Simulation summary

BCl3 adsorbed on a fluorinated α-Al2O3(1-102) surface bearing 8.2 terminal F/nm² and 8.2 bridging F/nm², molecular adsorption, coverage 0.82 nm⁻² by rev-vdW-DF2//r2SCAN+rVV10 (remark: not checked against measurements; the surface is metastable, as it has a lower form; a bond of the surface opens) -> E_slab+ads − E_slab − E_ads,free -0.55 eV
GaMe3 adsorbed on fluorinated bixbyite Y2O3(111), with 9.3 F per nm², molecular adsorption, coverage 0.52 nm⁻² by rev-vdW-DF2//r2SCAN+rVV10 (remark: not checked against measurements; one of several forms of this termination) -> E_slab+ads − E_slab − E_ads,free -1.14 eV
WCl5 adsorbed at the bare (001) face of monoclinic HfO2, molecular adsorption, coverage 0.95 nm⁻² by rev-vdW-DF2//r2SCAN+rVV10 (remark: not checked against measurements; the surface is metastable, as it has a lower form; at best metastable, as a reacted form is lower in r2SCAN+rVV10) -> E_slab+ads − E_slab − E_ads,free -3.19 eV
BCl3 on clean GaSb(110), molecular adsorption, coverage 0.63 nm⁻² by rev-vdW-DF2//r2SCAN+rVV10 (remark: the same calculation in r2SCAN+rVV10 missed its lab check) -> E_slab+ads − E_slab − E_ads,free -0.69 eV
SiH3Cl on CH3CH(CH3)O-covered C54 TiSi2(111) (Si-terminated, initially 4.4 CH3CH(CH3)O/nm²), 1.36 nm² surface supercell by r2SCAN+rVV10//rev-vdW-DF2 (remark: the same calculation in rev-vdW-DF2 missed its lab check on clean surfaces; the surface itself rearranges; the layer rearranges into a lower form than its reference; an adsorbed state may be short-lived; the search may have missed a lower arrangement of the layer) -> chemisorption or physisorption energy (negative if bound) -0.21 eV
ZrCl4 on fluorinated hexagonal La2O3(0001) exposing 15.0 F per 100 Å², molecular adsorption, coverage 0.83 nm⁻² by ωB97M-V//r2SCAN+rVV10 (remark: not checked against measurements; one of several forms of this termination; the surface is metastable, as it has a lower form; a bond of the surface opens) -> E_slab+ads − E_slab − E_ads,free -1.91 eV
TaCl5 on Si-terminated TaSi2(10-12) with 13.8 H atoms per nm² preadsorbed, 1.53 nm² surface supercell by RPBE//rev-vdW-DF2 (remark: the same calculation in rev-vdW-DF2 missed its lab check on clean surfaces) -> chemisorption or physisorption energy (negative if bound) 0.15 eV
atomic Cl adsorbed on Al/Rh-terminated RhAl(110) precovered with 5.9 AlCl per nm², 1.01 nm² cell by RPBE//rev-vdW-DF2 (remark: the same calculation in rev-vdW-DF2 missed its lab check on clean surfaces; an adsorbed state may be short-lived) -> chemisorption or physisorption energy (negative if bound) -2.44 eV, change in adsorption energy relative to the clean surface (positive = weaker binding) 0.56 eV
atomic I on mixed-terminated (Ni/Si) NiSi(111) precovered with 1.7 CH2CHCH2 species per nm², 1.16 nm² surface supercell by rev-vdW-DF2 (remark: this method missed its lab check on clean surfaces) -> chemisorption or physisorption energy (negative if bound) -2.89 eV, change in adsorption energy relative to the clean surface (positive = weaker binding) -0.09 eV
CH3/Rh(211) precovered with hfac at a density of 1.7 nm⁻², 1.78 nm² cell, hfac: hexafluoroacetylacetonate by rev-vdW-DF2 (remark: this method missed its lab check on clean surfaces; the layer has a lower arrangement that the search missed; the search may have missed a lower arrangement of the layer) -> chemisorption or physisorption energy (negative if bound) -2.49 eV
SiH3(NMe2) adsorbed on fluorinated wurtzite ZnO(0001), with 5.6 bridging F per nm², coverage 0.92 per nm², intact by RPBE-D3//r2SCAN+rVV10 (remark: not checked against measurements; the slab has an unscreened polarization field; a bond of the surface opens) -> E_slab+ads − E_slab − E_ads,free -1.57 eV
Br/MoSi2(112) (tetragonal, Si termination, O precoverage 12.1 nm⁻²), 1.24 nm² surface supercell by RPBE//rev-vdW-DF2 (remark: the same calculation in rev-vdW-DF2 missed its lab check on clean surfaces; the surface itself rearranges; the layer rearranges into a higher form than its reference, and a lower one may exist; the layer has a lower arrangement that the search missed; may include a further rebuilding of the surface) -> chemisorption or physisorption energy (negative if bound) -2.77 eV, change in adsorption energy relative to the clean surface (positive = weaker binding) 0.12 eV
Ru(CO)4 adsorbed on Ru/Si-terminated CsCl-type RuSi(110) precovered with 3.1 N(CH3)2 per nm², 0.97 nm² cell by optB88-vdW//rev-vdW-DF2 (remark: the same calculation in rev-vdW-DF2 missed its lab check on clean surfaces; the surface itself rearranges) -> chemisorption or physisorption energy (negative if bound) -3.49 eV
C2H6 on 1 ML Cl-capped Si(111) (one Cl atop each top Si), molecular adsorption, coverage 0.87 nm⁻² by r2SCAN+rVV10 (remark: not checked against measurements) -> E_slab+ads − E_slab − E_ads,free -0.16 eV
ScBr3 on Al/Sc-terminated Al3Sc(111) with 3.4 preadsorbed CH3CH(CH2)CH3 per nm², 1.16 nm² surface supercell by r2SCAN+rVV10//rev-vdW-DF2 (remark: the same calculation in rev-vdW-DF2 missed its lab check on clean surfaces; the layer rearranges into a higher form than its reference, and a lower one may exist) -> chemisorption or physisorption energy (negative if bound) -1.65 eV, change in adsorption energy relative to the clean surface (positive = weaker binding) 1.71 eV
EtOH adsorbed on β-Si3N4(10-10) with 4.5 NH2 and 4.5 NH per nm², molecular adsorption, coverage 0.76 nm⁻² by RPBE-D3//r2SCAN+rVV10 (remark: not checked against measurements) -> E_slab+ads − E_slab − E_ads,free -0.74 eV